Computed values

r²SCAN+U predicts that YMoO3 (Pnma, orthorhombic) has a volumetric mass density of 6.25 g/cm³ and an energy above the convex hull of competing phases of -22 meV per atom.
DFT (PBEsol) gives Ta2Nb2Re3 (I4/mmm) a volumetric mass density of 16.23 g/cm³, an energy above the convex hull of competing phases of 21 meV per atom and a density of states at the Fermi level of 0.29 per eV per atom.
r²SCAN+rVV10 predicts that CsNbW2Se6 (P-62m, hexagonal) has a volumetric mass density of 6.51 g/cm³, an energy above the convex hull of competing phases of -16 meV per atom and an E_coh of 4.95 eV atom⁻¹.
r²SCAN+rVV10 predicts that MnPo (F-43m, cubic) has a volumetric mass density of 6.46 g/cm³, an energy above the convex hull of competing phases of 44 meV per atom and an E_coh of 3.19 eV atom⁻¹.
r²SCAN+U predicts that MnFe2TiO6 (R-3) has a volumetric mass density of 4.90 g/cm³ and an energy above the convex hull of competing phases of 50 meV per atom.
r²SCAN+rVV10 predicts that KNaSn2Sb2 (P3m1) has a volumetric mass density of 4.48 g/cm³, an energy above the convex hull of competing phases of 1 meV per atom and an E_coh of 2.80 eV atom⁻¹.
r2SCAN meta-GGA gives ordered Mg0.8Zn0.2O (I4/m, tetragonal) a volumetric mass density of 4.30 g/cm³, an energy above the convex hull of competing phases of 17 meV per atom and an E_coh of 4.94 eV atom⁻¹.
r2SCAN meta-GGA predicts that calcium perrhenate (P213, cubic) has a volumetric mass density of 4.02 g/cm³, an energy above the convex hull of competing phases of 6 meV per atom and an E_coh of 5.78 eV atom⁻¹. Measurements on CaRe2O8 (phase not stated) find a density of 4.94 g/cm³.
r2SCAN meta-GGA gives Sc3Cu3Sb4 (I-43d, cubic) a volumetric mass density of 6.75 g/cm³ and an E_coh of 4.02 eV atom⁻¹.
r2SCAN meta-GGA gives YInSiO4 (Pnma) a volumetric mass density of 4.79 g/cm³, an energy above the convex hull of competing phases of 146 meV per atom and an E_coh of 6.05 eV atom⁻¹.
r²SCAN+rVV10 gives ZnGaAl2 (R-3m, rhombohedral) a volumetric mass density of 4.93 g/cm³, an energy above the convex hull of competing phases of 44 meV per atom, an E_coh of 3.01 eV atom⁻¹ and a density of states at the Fermi level of 0.36 per eV per atom.
r2SCAN meta-GGA predicts that MgZr4C4O (I4/m) has a volumetric mass density of 5.91 g/cm³, an E_coh of 6.97 eV atom⁻¹ and a density of states at the Fermi level of 0.187 per eV per atom.